Simulation summary

single-layer SnS-type SiGeSe2 with upper Si/Se and lower Ge/Se atoms, polarization flipped uniformly across the cell, lattice held fixed, s = path length covering all atoms by r2SCAN+rVV10 (remark: not checked against measurements) -> armchair-direction polar displacement of the metals at reaction coordinate s = 0.23 Å 0.58 angstrom, armchair-direction polar displacement of the metals at reaction coordinate s = 0.55 Å 0.36 angstrom, armchair-direction polar displacement of the metals at reaction coordinate s = 0.85 Å 0.15 angstrom, armchair-direction polar displacement of the metals at reaction coordinate s = 1.13 Å 0.06 angstrom, armchair-direction polar displacement of the metals at reaction coordinate s = 1.39 Å -0.03 angstrom, armchair-direction polar displacement of the metals at reaction coordinate s = 1.74 Å -0.23 angstrom